First-principles data

At the r²SCAN level, zirconia [Pca2$_{1}$] (polar o-phase (b < c < a setting), (110)[001] shear, remaining stresses relaxed) shows a lowest phonon frequency (of the zone-centre optical modes, negative if imaginary, at 7.9% shear strain) of 2.40 THz. At the PBEsol (partly with r2SCAN force constants) + T-matrix and Boltzmann transport level, interstitial Mg in C [Fd-3m] (charge -2, no free-carrier scattering, 1e20 defects/cm³) (remark: the same calculation in r2SCAN missed its lab check on dopants that give free carriers; from a small supercell, whose images affect the defect strongly) shows a lattice thermal conductivity at 300 K (with only the defect's force-constant change, as if it had no mass) of 526 W/(m K). According to r2SCAN+rVV10, an unsupported (110) nanosheet of 10 cation layers taken from cubic rock-salt GaN (Fm-3m) (cell: 2×2, cell area: 50 Å², H$_{2}$O uptake: 3 per face per cell) (remark: not checked against measurements; the film's outer layers changed phase) has an effective coordination number in cation layer 1 (counted from the surface, mean of both faces) of 4.0, an effective coordination number in cation layer 2 (counted from the surface, mean of both faces) of 4.2, an effective coordination number in cation layer 3 (counted from the surface, mean of both faces) of 5.6, an effective coordination number in cation layer 4 (counted from the surface, mean of both faces) of 5.9 and an effective coordination number in cation layer 5 (counted from the surface, mean of both faces) of 6.0. At the HSE level, the Y–Y complex (Y$_{La}$–Y$_{La}$) in hexagonal lanthanum oxide (charge -1, spin 1/2, about C1 symmetry, nucleus: La with 7 O at 2.36 to 2.89 Å, 3.73 Å from the atom with the most spin) (remark: the defect's images may have set the spin's place; the isotropic part lacks core polarization) shows a principal ¹³⁹La hyperfine value (smallest in size) of -9.17 MHz, a principal ¹³⁹La hyperfine value (middle in size) of -17.7 MHz and a principal ¹³⁹La hyperfine value (largest in size) of -19.5 MHz. According to RPBE//rev-vdW-DF2, the formation of NH$_{2}$* and HF* from NH$_{3}$* and F* on the silicon-terminated HfSi(210) surface (indexed with b < c < a) (remark: not checked against measurements) has a reaction energy (each species adsorbed separately) of 1.81 eV. At the LAK on r2SCAN+rVV10 geometries level, Ru-substituted 2H-MoSe$_{2}$ (P63/mmc, 4.17% of Mo replaced, N_Ru = 6.7×10²⁰ cm⁻³) (bulk layered host, neutral dopants in periodic supercell geometry, lattice held at undoped r2SCAN+rVV10 values, site sym. mm2, w/o SOC) (remark: not checked against measurements; another form is close in energy, and other methods may prefer it) shows a shift on doping of the fourth-lowest level into which the conduction band edge splits of 0.076 eV, a spectral weight of the fourth-lowest level into which the conduction band edge splits of 8 %, a shift on doping of the fifth-lowest level into which the conduction band edge splits of 0.245 eV and a spectral weight of the fifth-lowest level into which the conduction band edge splits of 9 %. At the r²SCAN level, antipolar orthorhombic HfO$_{2}$ (Pbca) with 3.12% C substitution on the anion sublattice and 3.12% compensating vacancies on the O sublattice (unstrained Hf$_{32}$C$_{2}$O$_{60}$ supercell) (remark: not checked against measurements) shows an energy relative to the polar Pca21 phase of -42.7 meV per formula unit. According to r2SCAN+rVV10, an α-In$_{2}$Se$_{3}$-type monolayer of In$_{2}$SeTe$_{2}$ (Te-In-Se-In-Te from the bottom) (fixed-lattice uniform reversal) (remark: not checked against measurements) has a switching barrier of 104.40 meV per 5-atom cell. At the rev-vdW-DF2 level, an ordered monolayer of the carboxylic acid C12H25NO2 (R-COOH → RCOO* + H*, R = 11-aminoundecyl, H* on a surface anion) on clean monoclinic HfO$_{2}$(-111) (remark: this kind of calculation missed its lab check) shows a packing density with the lowest energy per molecule (out of 2.29 and 4.58) of 2.29 molecules/nm². According to r²SCAN, the recoil ejection of F from the surface of reconstructed a-InGaZnO$_{4}$ surface with OH, further modified with 0.9 HF per nm² (outward normal impulse on the fluorine atom, bound to 1 surface gallium atom and recessed 0.22 Å from the highest atom, 1.16 nm² simulation cell at 0 K) (remark: not checked against measurements; a learned potential made the glass) has a frozen-atom removal energy (to take neutral F far away with every atom frozen) of 5.79 eV. According to r2SCAN ΔSCF on r2SCAN+rVV10 geometries, an N atom (in C2H6GaN; bonded to 2 C and Ga; accepting an H bond from O) of the adsorbed product of the step O-Ga(NMe2)2* + H → O-Ga(NMe2)* + HNMe2 (earlier: Ga(NMe2)3 monomer binds at O-H and loses NMe2 as HNMe2) on OH-terminated α-cristobalite SiO$_{2}$(101) bearing 4.9 single Si–OH groups per square nanometer (coverage = 0.61/nm2) (remark: its lab check passed, but had no case like this; the product may have lower forms) has a core-level N 1s binding energy (from the vacuum level of the adsorbate-free surface, calibrated to one measured line) of 404.01 eV. At the TASK on r2SCAN+rVV10 geometries level, γ-InSe (R3m) doped with As on 2% of the Se sites (3.4×10²⁰ cm⁻³) (bulk layered crystal, periodic neutral dopants, site beside 3 In (lower half of its layer, along z), undoped r2SCAN+rVV10 lattice, site symmetry 3m, no SOC) (remark: the same calculation in HSE06 missed its lab check; another form is close in energy, and other methods may prefer it; the mass is rough, as the band is strongly mixed) shows an optical effective mass of the holes of 0.546 m_e and a unscreened plasma energy of 0.926 eV. At the PBE0-D3(BJ)//ωB97X-D3(BJ) level, the reaction of BBr(OCH$_{3}$)$_{2}$ with CH$_{3}$OH to form B(OCH$_{3}$)$_{3}$ and HBr in the gas phase shows a reaction enthalpy at 298 K of -48.5 kJ/mol. At the r2SCAN+rVV10 on rescaled r2SCAN geometries level, interstitial Ar in ZrN [Fm-3m] (most stable site, Ar takes a site of N and pushes that atom out, Ar next to 4 N and 6 Zr, host N displaced off the lattice sites, Ar taken from Ar gas) (remark: not checked against measurements; the small cell strains the interstitial, raising its energy) shows a solution energy (without zero-point energy) of 12.51 eV and a solution energy (with zero-point energy from r2SCAN) of 12.56 eV. According to r2SCAN+rVV10, a single antimony atom on the (100) face of gold (remark: not checked against measurements) has an adsorption energy from the free atom (negative if bound) of -3.818 eV. At the harmonic transition-state theory on rev-vdW-DF2 level, the reaction RuCp2* → Ru(cyclo[CCHCHCHCH])(Cp)* + H* on Ru(10-15) precovered with 8.9 CO per nm² (1.69 nm² cell) (remark: this method missed its lab check on clean surfaces' barriers; an adsorbate's ring lies on the surface, and has nearly left its metal; may be too fast, as any rise to the separated fragments isn't counted) shows a log10 of the forward rate constant in s⁻¹ (200 °C) of 2.9, a log10 of the forward rate constant in s⁻¹ (300 °C) of 4.7 and a log10 of the forward rate constant in s⁻¹ (400 °C) of 6.0.